Q: What does optB88-vdW give for Hf incorporated on the Zr sublattice (site 3 of 7) in Zr7TaC4N4 (space group Pm) (1-in-21 replacement)?
A: The density of states within about 0.4 eV of the Fermi energy is 0.314 states/eV per atom.

Experimentally, UAsS (P4/nmm) has an ordered moment of 1.14 μB (for U, neutron diffraction).
Q: What does TM give for UAsS (space group P4/nmm)?
A: The density of states within about 0.2 eV of the Fermi energy is 1.335 states/eV per atom, the spin polarisation near the Fermi level is 83.40 % and the maximum local spin moment is 2.240 μ_B.

Q: What does HSE06+D3(BJ) give for Sn2Ge2S3Se5 (space group P3m1)?
A: The calculated largest energy gap near the Fermi level is 0.420 eV and the calculated energy of the lowest unoccupied state relative to the highest occupied state is 0.420 eV.

Q: What does r2SCAN+D3(BJ) give for a sheet of VPtSe3Te (space group Pm) (1 layer)?
A: The net magnetization is 0.2 Bohr magnetons per atom.

Task: estimate the r2SCAN result for In incorporated on the Nb sublattice in NbCo2 (space group Fd-3m) (1-in-8 replacement).
Answer: density of states within about 0.4 eV of the Fermi energy 1.055 states/eV per atom, spin polarisation near the Fermi level -12.73 %, net spin magnetization integrated over the cell 27.29 μ_B and maximum local spin moment 1.743 μ_B

Task: estimate the MACE-MPA-0 (machine-learned potential) result for ScTiSnN (space group P63mc).
Answer: lowest zone-center optical phonon frequency (negative if imaginary) 61.87 cm^-1

Experiment gives undoped Cu2ZnSiTe4 (stannite, I-42m) a band gap of 1.47 eV (300 K, direct).
Task: estimate the B1WC result for Se substituting for Si in stannite Cu2ZnSiTe4 (space group I-42m) (1 in 4) (remark: doubtful).
Answer: calculated largest energy gap near the Fermi level 0.774 eV and calculated energy of the lowest unoccupied state relative to the highest occupied state 0.774 eV

Task: estimate the PBEsol result for AuTe2Cl (space group Cm).
Answer: ΔH_f -0.2 eV/atom

Q: What does HSE06 give for Fr5RbH2Cl4 (space group Cm) (closely spaced dopants)?
A: The minimum Rb–Rb separation is 4.572 Å.

Q: What does HSE06 give for As incorporated on the P sublattice in BaCu2P4 (space group Fddd) (1-in-24 replacement)?
A: The substitutional energy is 0.2 eV.

Q: What does PBEsol give for a (110) film of YSc2Cu (about 8 Å thick (on the ordered crystal's own axes))?
A: The length of lattice vector a is 5.893 Å, the b lattice parameter is 7.113 Å, the average nearest-neighbor distance is 2.627 Å and the height difference Δz between the highest and lowest atoms is 7.113 Å.

Task: estimate the HSE06 result for the (100) surface of Y2ZrP3 (space group I4/mmm) (5.8 Å film).
Answer: work function 3.7 eV

Q: What does PBEsol give for a neutral N vacancy (site 7 of 7) in Sc4In2AlN7 (space group Cm) (42-atom supercell)?
A: The calculated largest energy gap near the Fermi level is 0.903 eV and the calculated energy of the lowest unoccupied state relative to the highest occupied state is 0.000 eV.

Q: What does PET-OMAD-S (machine-learned potential) give for Zn incorporated on the Ag sublattice in NaAgIn2Te4 (space group I-4) (1-in-4 replacement)?
A: The substitutional energy is -0.3 eV.

Q: What does vdW-DF-cx give for a neutral Ir vacancy (next to 12 Ir) in Ir7In (space group Fm-3m) (32-atom cell, Ir-rich) (remark: doubtful: it includes the strain energy of another functional's geometry)?
A: The formation enthalpy is 3.6 eV.

Task: estimate the optPBE-vdW result for Mn incorporated on the Pt sublattice (site 1 of 2) in Ba6Pt2PdAu (space group R3) (1-in-6 replacement) (remark: doubtful: it includes the strain energy of another functional's geometry).
Answer: substitutional energy 3.6 eV

Task: estimate the PBEsol result for a neutral Ti vacancy in Ti3Sn (space group Pm-3n) (32-atom cell, Sn-rich).
Answer: formation enthalpy 1.3 eV

Task: estimate the HSE06 result for YSc2Ag3S6 (space group P31m).
Answer: polycrystalline shear modulus in the Voigt-Reuss-Hill approximation 22.78 GPa, VRH-averaged elastic modulus E 61.27 GPa, mixing energy relative to YAgS2 and ScAgS2 in the P3m1 structure 6.147 meV per atom, ν (Hill average) 0.345, longitudinal wave speed c_L in a polycrystal 4.668 km s⁻¹ and transverse elastic wave velocity in the polycrystal 2.272 km s⁻¹

Task: estimate the SevenNet-l3i5 (machine-learned potential) result for the neutral O self-interstitial in MgZn7O8 (space group C2/m) (48-site supercell, all Δμ = 0 relative to the elemental phases).
Answer: formation enthalpy 1.6 eV

Task: estimate the r2SCAN result for Be incorporated on the Li sublattice in KLiMgO2 (space group C2/m) (1-in-6 replacement).
Answer: length of lattice vector a 10.72 Å, b lattice parameter 3.334 Å, c-axis lattice parameter 8.360 Å, avg. dopant–NN distance (6 neighbors) 1.911 Å and change in average atomic volume 2.926 %

Q: What does LDA give for Ta8Co (space group I4/mmm)?
A: The density of states within about 0.4 eV of the Fermi energy is 0.994 states/eV per atom.

Q: What does rVV10 give for Nb2Sn3S10 (space group C2/m)?
A: The calculated minimum direct band gap is 0.511 eV.

Task: estimate the MS0 result for a neutral N vacancy (3-fold site) in SrMg2WN4 (space group Pmn21) (32-atom supercell) (remark: doubtful: a label or description may not fit the structure that was computed).
Answer: calculated largest energy gap near the Fermi level 1.728 eV and calculated energy of the lowest unoccupied state relative to the highest occupied state 0.551 eV

Q: What does r2SCAN-L give for W incorporated on the Ti sublattice (site 2 of 3) in Ti4Mo3Al9 (space group P4/mmm) (1-in-8 replacement)?
A: The density of states within about 0.4 eV of the Fermi energy is 0.602 states/eV per atom.

Task: estimate the HSE06 result for a (010)-oriented La5YAs6 surface (space group C2/m) (t_film = 12.8 Å).
Answer: calculated minimum direct band gap 0.539 eV

Task: estimate the r2SCAN+rVV10 result for Mo substituting for Cu in delafossite YCuO2 (space group R-3m) (1 in 13).
Answer: net spin magnetization integrated over the cell 5 μ_B and maximum local spin moment 2.463 μ_B

Task: estimate the r2SCAN result for Cu3SbTe4 (space group I-42m).
Answer: length of lattice vector a 6.075 Å and c-axis lattice parameter 12.10 Å

Task: estimate the r2SCAN result for Ru incorporated on the Co sublattice in BaCoGa6 (space group P4/mmm) (1-in-4 replacement) (remark: doubtful: two programs disagree under PBEsol).
Answer: c-axis lattice parameter 8.227 Å

Q: What does r2SCAN+SOC give for the (001) facet of padmaite (PdBiSe) (t_film = 9.6 Å)?
A: The work function is 4.5 eV.

Task: estimate the BEEF-vdW result for HfWN2 (space group P-6).
Answer: calculated VBM–CBM gap 0.0 eV

Task: estimate the PET-OMAD-S (machine-learned potential) result for HfMoN2 (space group P-6m2).
Answer: single-crystal elastic constant C44 150.1 GPa, ν (Hill average) 0.253, longitudinal wave speed c_L in a polycrystal 6.622 km s⁻¹, transverse elastic wave velocity in the polycrystal 3.809 km s⁻¹ and Debye temperature (elastic) 572.2 K

Q: What does r2SCAN give for a neutral Se vacancy (site 1 of 3) in La6CuSe5 (space group C2/m) (36-site supercell, all Δμ = 0 relative to the elemental phases)?
A: The formation enthalpy is 5.1 eV.